DFT results

Crystal	Case	Method	Remark	Thermodynamic threshold (T = 0 K) [eV]
gas-phase dissociative electron attachment e⁻ + SiBr(OMe)3 → SiBr(OMe)2⁻ + OCH3	-	r²SCAN-D4//ωB97X-D3(BJ)	not checked against measurements	2.84
gas-phase dissociative ionization e⁻ + SiMe3(nPr) → SiMe3 + nPr⁺ (rearranged) + 2 e⁻	-	B2GP-PLYP-D3(BJ)//ωB97X-D3(BJ)	not checked against measurements	10.90
the gas-phase dissociative electron attachment e⁻ + PF2Br → PFBr + F⁻	-	B2GP-PLYP-D3(BJ)//ωB97X-D3(BJ)	not checked against measurements	1.80
gas-phase dissociative ionization e⁻ + Co(C2Me2)(CO)(NO) → Co(C2Me2)(NO)⁺ + CO + 2 e⁻	C2Me2: 2-butyne	ωB97M-V//ωB97X-D3(BJ)	not checked against measurements; far from the other functionals; spin-contaminated; a ground state's spin is unsure	7.82